Task: estimate the harmonic transition-state theory on RPBE//rev-vdW-DF2 result for HCN* dissociation to CN* + H* at the (10-15) surface of ruthenium.
Answer: log10 of the forward rate constant in s⁻¹ (200 °C) 11.4, log10 of the forward rate constant in s⁻¹ (300 °C) 11.8, log10 of the forward rate constant in s⁻¹ (400 °C) 12.0, log10 of the backward rate constant in s⁻¹ (300 °C, per site at unit coverages) 6.4 and log10 of the reaction probability per collision from the gas (300 °C) 0.0

Task: estimate the harmonic transition-state theory on r2SCAN+rVV10//rev-vdW-DF2 result for the reaction Ti(N(CH3)2)3(NH2)(Cp)* → Ti(N(CH3)2)2(NH2)(Cp)* + N(CH3)2* on N/Ti-terminated TiN(100) (remark: the same calculation in rev-vdW-DF2 missed its lab check on barriers).
Answer: log10 of the forward rate constant in s⁻¹ (200 °C) 8.9, log10 of the forward rate constant in s⁻¹ (300 °C) 10.1, log10 of the forward rate constant in s⁻¹ (400 °C) 10.9 and log10 of the backward rate constant in s⁻¹ (300 °C, per site at unit coverages) -3.7

Q: What does harmonic transition-state theory on RPBE//rev-vdW-DF2 give for the reaction Al(N(CH3)2)* → Al* + N(CH3)2* on Mo(321)?
A: The log10 of the forward rate constant in s⁻¹ (200 °C) is 8.2, the log10 of the forward rate constant in s⁻¹ (300 °C) is 9.1, the log10 of the forward rate constant in s⁻¹ (400 °C) is 9.7 and the log10 of the backward rate constant in s⁻¹ (300 °C, per site at unit coverages) is 4.8.

Task: estimate the harmonic transition-state theory on RPBE//rev-vdW-DF2 result for SiBrCl* dissociation into SiBr* and Cl* on the Si-terminated C49-TiSi₂(021) surface (a < c < b).
Answer: log10 of the forward rate constant in s⁻¹ (200 °C) 5.5, log10 of the forward rate constant in s⁻¹ (300 °C) 6.7, log10 of the forward rate constant in s⁻¹ (400 °C) 7.5 and log10 of the backward rate constant in s⁻¹ (300 °C, per site at unit coverages) 1.7

Task: estimate the harmonic transition-state theory on rev-vdW-DF2 result for AlHCl* dissociation to AlH* + Cl* at the (111) surface of copper (remark: this method missed its lab check on barriers).
Answer: log10 of the forward rate constant in s⁻¹ (200 °C) 7.7, log10 of the forward rate constant in s⁻¹ (300 °C) 8.6, log10 of the forward rate constant in s⁻¹ (400 °C) 9.2 and log10 of the backward rate constant in s⁻¹ (300 °C, per site at unit coverages) 12.0

Task: estimate the harmonic transition-state theory on optB88-vdW//rev-vdW-DF2 result for the reaction Ni(Me-amd)* + H* → Ni* + HMe-amd* on Ni-terminated δ-Ni2Si(100) (axes b < a < c) (HMe-amd: N,N'-dimethylacetamidine, Me-amd: N,N'-dimethylacetamidinate) (remark: the same calculation in rev-vdW-DF2 missed its lab check on barriers; the saddle is only one stage's, and another may be higher; DFT didn't follow the whole path).
Answer: log10 of the forward rate constant in s⁻¹ (200 °C, per site at unit coverages) 5.3, log10 of the forward rate constant in s⁻¹ (300 °C, per site at unit coverages) 6.7, log10 of the forward rate constant in s⁻¹ (400 °C, per site at unit coverages) 7.6 and log10 of the backward rate constant in s⁻¹ (300 °C, per site at unit coverages) 7.5

Task: estimate the harmonic transition-state theory on rev-vdW-DF2 result for CH₃CO* → CH₂CO* + H* on Ir(111) precovered with 7.8 CO/nm² (slab cell with a surface area of 1.03 nm²) (remark: this method missed its lab check on clean surfaces' barriers; the layer rearranges into a higher form than its reference, and a lower one may exist).
Answer: log10 of the forward rate constant in s⁻¹ (200 °C) 0.0, log10 of the forward rate constant in s⁻¹ (300 °C) 2.1, log10 of the forward rate constant in s⁻¹ (400 °C) 3.7 and log10 of the backward rate constant in s⁻¹ (300 °C, per site at unit coverages) 6.7

Task: estimate the harmonic transition-state theory on rev-vdW-DF2 result for CH₂C_ads → CHC_ads + H_ads on silicon-terminated NiSi₂(111) (remark: this method missed its lab check on barriers).
Answer: log10 of the forward rate constant in s⁻¹ (200 °C) -0.1, log10 of the forward rate constant in s⁻¹ (300 °C) 2.4, log10 of the forward rate constant in s⁻¹ (400 °C) 4.2 and log10 of the backward rate constant in s⁻¹ (300 °C, per site at unit coverages) 6.9

Q: What does harmonic transition-state theory on r2SCAN+rVV10//rev-vdW-DF2 give for MoONCl₃* + H* → MoONCl₂* + HCl* on the Mo/N-terminated β-Mo₂N(001) surface (remark: the same calculation in rev-vdW-DF2 missed its lab check on barriers; the saddle is mainly another motion than the bond's breaking)?
A: The log10 of the forward rate constant in s⁻¹ (200 °C, per site at unit coverages) is -10.9, the log10 of the forward rate constant in s⁻¹ (300 °C, per site at unit coverages) is -6.5, the log10 of the forward rate constant in s⁻¹ (400 °C, per site at unit coverages) is -3.4 and the log10 of the backward rate constant in s⁻¹ (300 °C, per site at unit coverages) is -3.2.

Q: What does harmonic transition-state theory on r2SCAN+rVV10//rev-vdW-DF2 give for CH₂N_ads → CH₂_ads + N_ads on silicon-terminated Mo₅Si₃(110) (remark: the same calculation in rev-vdW-DF2 missed its lab check on barriers)?
A: The log10 of the forward rate constant in s⁻¹ (200 °C) is -2.1, the log10 of the forward rate constant in s⁻¹ (300 °C) is 0.5, the log10 of the forward rate constant in s⁻¹ (400 °C) is 2.4 and the log10 of the backward rate constant in s⁻¹ (300 °C, per site at unit coverages) is -2.3.

Task: estimate the harmonic transition-state theory on optB88-vdW//rev-vdW-DF2 result for the reaction TiCpCl* → Ti(Cp)* + Cl* on Al-terminated γ-TiAl(110) (remark: the same calculation in rev-vdW-DF2 missed its lab check on barriers).
Answer: log10 of the forward rate constant in s⁻¹ (200 °C) 8.3, log10 of the forward rate constant in s⁻¹ (300 °C) 9.1, log10 of the forward rate constant in s⁻¹ (400 °C) 9.7 and log10 of the backward rate constant in s⁻¹ (300 °C, per site at unit coverages) 10.5

Task: estimate the harmonic transition-state theory on rev-vdW-DF2 result for the reaction TaCl2* → TaCl* + Cl* on Si-terminated TaSi2(10-12) (remark: this method missed its lab check on barriers).
Answer: log10 of the forward rate constant in s⁻¹ (200 °C) 10.3, log10 of the forward rate constant in s⁻¹ (300 °C) 10.7, log10 of the forward rate constant in s⁻¹ (400 °C) 11.0 and log10 of the backward rate constant in s⁻¹ (300 °C, per site at unit coverages) 9.7

Task: estimate the harmonic transition-state theory on RPBE//rev-vdW-DF2 result for SiCl₂CH₃(ads) → CH₃(ads) + SiCl₂(ads) on IrSi(011) with Si termination, axes b < a < c.
Answer: log10 of the forward rate constant in s⁻¹ (200 °C) 2.9, log10 of the forward rate constant in s⁻¹ (300 °C) 4.6, log10 of the forward rate constant in s⁻¹ (400 °C) 5.8 and log10 of the backward rate constant in s⁻¹ (300 °C, per site at unit coverages) 0.0

Task: estimate the harmonic transition-state theory on rev-vdW-DF2 result for the reaction SiH3N(CH3)2* → SiH2N(CH3)2* + H* on Co/Si-terminated CoSi(100) (remark: this method missed its lab check on barriers; it probably has a faster way to split).
Answer: log10 of the forward rate constant in s⁻¹ (200 °C) 12.8, log10 of the forward rate constant in s⁻¹ (300 °C) 12.9, log10 of the forward rate constant in s⁻¹ (400 °C) 12.9, log10 of the backward rate constant in s⁻¹ (300 °C, per site at unit coverages) 10.9 and log10 of the reaction probability per collision from the gas (300 °C) 0.0

Task: estimate the harmonic transition-state theory on RPBE//rev-vdW-DF2 result for the fragmentation Ta(HCl)(NH)Cl₃(a) → Ta(NH)Cl₃(a) + HCl(a) on (10-11)-oriented ε-TaN with nitrogen termination (remark: a reactant or product has no intact minimum).
Answer: log10 of the forward rate constant in s⁻¹ (200 °C) 13.0, log10 of the forward rate constant in s⁻¹ (300 °C) 13.1 and log10 of the forward rate constant in s⁻¹ (400 °C) 13.1

Task: estimate the harmonic transition-state theory on rev-vdW-DF2 result for the reaction Al(C2H5)3Cl* → Al(C2H5)2Cl* + C2H5* on Al/Rh-terminated RhAl(110) (remark: this method missed its lab check on barriers).
Answer: log10 of the forward rate constant in s⁻¹ (200 °C) 10.6, log10 of the forward rate constant in s⁻¹ (300 °C) 10.9, log10 of the forward rate constant in s⁻¹ (400 °C) 11.1 and log10 of the backward rate constant in s⁻¹ (300 °C, per site at unit coverages) 3.9